IBr3 (P-1, No. 2) by DD-r2SCANH → theoretical bandgap energy 2.75 eV
Pt2Si (P-62m), +3.38% shear strain between [0001] and [1-100] by HSE06 → theoretical bandgap energy 0.00 eV
NiAs-type VS (P6_3/mmc, No. 194) by AM05 → theoretical bandgap energy 0.00 eV
Bi4Te4SeS (P2/m, No. 10), ε_[010] = -0.75%, uniaxial by PBEsol0 → theoretical bandgap energy 1.39 eV
ordered SnS0.2Te0.8 (Imm2, No. 44), under 2 GPa by SG4 → theoretical bandgap energy 0.00 eV
ZnSnS (Cmcm), at 1 GPa by HSE06 → theoretical bandgap energy 0.00 eV
Mn3Co3Ni2 (Immm, No. 71), +1% equibiaxial strain in (100) by r2SCAN → theoretical bandgap energy 0.00 eV
AuRhSe2 (P63/mmc), +4.5% shear strain between [0001] and [11-20] by HSE06 → theoretical bandgap energy 0.89 eV
Ca2HfO4 (I4/mmm, No. 139) by HSE06 → theoretical bandgap energy 5.11 eV
CaLuCuS3 (Cmcm), on the lattice of CaScCuS3 by r2SCAN → theoretical bandgap energy 1.50 eV
La4CoAg2 (C2/m, No. 12), under 2 GPa by WC → theoretical bandgap energy 0.00 eV
BiRhF6 (R-3, No. 148) by MS-PBEl → theoretical bandgap energy 2.05 eV
CsTlAg2Br4 (I222) by HSE06 (remark: doubtful: this method may have relaxed the cell to another structure than the given one) → theoretical bandgap energy 3.73 eV
MgCd2Hg2Se5 (C2/m, No. 12) by HSE06 → theoretical bandgap energy 0.00 eV
In3Al2BP6 (P3m1, No. 156) by HSE06 → theoretical bandgap energy 0.59 eV
LuAgS2 (I4_1md, No. 109) by HSE06 → theoretical bandgap energy 1.99 eV
CrRh5 (Cmmm, No. 65) by PBEsol → theoretical bandgap energy 0.00 eV
HgGaBr4 (P-1), +4.5% biaxial strain in the (001) plane, other dimensions held by GW (G₀W₀@PBE) → theoretical bandgap energy 4.32 eV
C7H5P (Pc), +1% uniaxial strain along [010], other dimensions held by r2SCAN0 (remark: doubtful: the cell may not be fully relaxed) → theoretical bandgap energy 4.62 eV
Mo2VReS8 (Imm2), +2.4% biaxial strain in the (010) plane by LDA → theoretical bandgap energy 0.16 eV
CsVCl3 (P6_3/mmc, No. 194), +1.5% equibiaxial strain in (0001) by r2SCAN (remark: doubtful: the run may have ended in a false, metastable or unconverged electronic or spin state) → theoretical bandgap energy 0.00 eV
C4H10N4S2 (P-1), at 4 GPa by HSE06+D3 → theoretical bandgap energy 4.46 eV
C14H14N4O4 (P-1, No. 2), under 1 GPa by HSE06+D3(BJ) (remark: doubtful: the cell isn't fully relaxed) → theoretical bandgap energy 3.14 eV
TaTiMoPd (P4mm, No. 99), lattice parameters set to HfTiMoPd values by HSE06 → theoretical bandgap energy 0.00 eV